## Ba3SrAg4Se6 (space group No. 8), -0.5% (100) biaxial strain
HSE06 hybrid DFT results
distance from Sr to its farthest first-shell neighbor: 3.208 Å
ε_zz (z normal to the (100) plane): 0.429 %

## BaSr2Tl3S3Cl3 (space group No. 8), +2% (001) biaxial strain
r2SCAN meta-GGA results
distance from Sr to its farthest first-shell neighbor: 2.994 Å
ε_zz (z normal to the (001) plane): -1.937 %

## SrCu3O4 (space group No. 65), -0.5% axial strain in the [010] direction
r2SCAN meta-GGA results
distance from Sr to its farthest first-shell neighbor: 2.638 Å
mean ε_trans: 0.142 %

## Sr2Au (space group No. 58)
r2SCAN meta-GGA results
distance from Sr to its farthest first-shell neighbor: 3.141 Å

## orthorhombic SrCuO2, pressure: 2.5 GPa
r2SCAN meta-GGA results
distance from Sr to its farthest first-shell neighbor: 2.641 Å
volume change: -2.583 %

## SrInClBr2 (space group No. 11), +2.4% (001) biaxial strain
r2SCAN meta-GGA results
distance from Sr to its farthest first-shell neighbor: 3.208 Å
ε_zz (z normal to the (001) plane): -2.573 %

## SrH2PbO2BrCl (space group No. 8), +2% axial strain in the [100] direction
r2SCAN meta-GGA results
distance from Sr to its farthest first-shell neighbor: 2.559 Å
mean ε_trans: -0.485 %

## BaSrScNbO6 (space group No. 8), -0.5% (001) biaxial strain
r2SCAN meta-GGA results
distance from Sr to its farthest first-shell neighbor: 3.155 Å
ε_zz (z normal to the (001) plane): 0.345 %

## SrIn2O4 (space group No. 62), -0.8% (001) biaxial strain
r2SCAN meta-GGA results
distance from Sr to its farthest first-shell neighbor: 2.736 Å
ε_zz (z normal to the (001) plane): 0.593 %

## Ba3Sr4O7 (space group Immm), -2.4% uniaxial strain along [001]
r2SCAN meta-GGA results
distance from Sr to its farthest first-shell neighbor: 2.693 Å
mean ε_trans: 0.644 %

## BaSrMgAs2 (space group Cmc21), at 0.5 GPa
r2SCAN meta-GGA results
distance from Sr to its farthest first-shell neighbor: 3.349 Å
volume change: -1.248 %

## SrCu2O3 (space group Pmmn), -1.5% uniaxial strain along [001]
DFT (PBEsol) results
distance from Sr to its farthest first-shell neighbor: 2.606 Å
mean ε_trans: 0.133 %

## KSrI3 (space group Cmcm), at 4 GPa
r2SCAN meta-GGA results
distance from Sr to its farthest first-shell neighbor: 3.181 Å
volume change: -15.81 %

## Sr2Sc2O5 (space group C2/m), at 5 GPa
r2SCAN meta-GGA results
distance from Sr to its farthest first-shell neighbor: 2.644 Å
volume change: -8.366 %

## SrHfO3 (space group Cmcm), +1.5% biaxial strain in the (001) plane
r2SCAN meta-GGA results
distance from Sr to its farthest first-shell neighbor: 2.711 Å
ε_zz (z normal to the (001) plane): -0.748 %

## Sr2CrNbO6 (space group No. 12), +3% axial strain in the [010] direction
HSE06 hybrid DFT results
remark: not the ground state
distance from Sr to its farthest first-shell neighbor: 2.928 Å
mean ε_trans: -0.678 %

## SrCa3Te2S2 (space group No. 65)
r2SCAN meta-GGA results
distance from Sr to its farthest first-shell neighbor: 3.172 Å

## Sr2Mg3O5 (space group No. 71), +1.6% axial strain in the [001] direction
r2SCAN meta-GGA results
distance from Sr to its farthest first-shell neighbor: 2.749 Å
mean ε_trans: -0.402 %

## BaSr2CaSe4 (space group No. 65), -1.5% (010) biaxial strain
r2SCAN meta-GGA results
distance from Sr to its farthest first-shell neighbor: 3.162 Å
ε_zz (z normal to the (010) plane): 0.509 %

## Ra2SrCaBr8 (space group No. 12), +3% axial strain in the [010] direction
r2SCAN meta-GGA results
distance from Sr to its farthest first-shell neighbor: 3.339 Å

## SrLi2GeS2Se2 (space group C2), +2% biaxial strain in the (001) plane
r2SCAN meta-GGA results
distance from Sr to its farthest first-shell neighbor: 3.330 Å
ε_zz (z normal to the (001) plane): -1.275 %

## SrO2 (space group Immm), at 2.5 GPa
HSE06 hybrid DFT results
distance from Sr to its farthest first-shell neighbor: 2.546 Å
volume change: -2.878 %

## SrCaMgPAs (space group No. 36)
HSE06 hybrid DFT results
distance from Sr to its farthest first-shell neighbor: 3.748 Å

## Sr2ZrTiO6 (space group No. 12), +1.6% (001) biaxial strain
r2SCAN meta-GGA results
distance from Sr to its farthest first-shell neighbor: 2.690 Å
ε_zz (z normal to the (001) plane): -1.124 %

## ordered Ba0.5Sr0.5O2 (space group No. 65), +1% (100) biaxial strain
r2SCAN meta-GGA results
distance from Sr to its farthest first-shell neighbor: 2.739 Å
ε_zz (z normal to the (100) plane): -0.524 %

## SrY2F8 (space group No. 12), -1% axial strain in the [001] direction
r2SCAN meta-GGA results
distance from Sr to its farthest first-shell neighbor: 2.835 Å
mean ε_trans: 0.212 %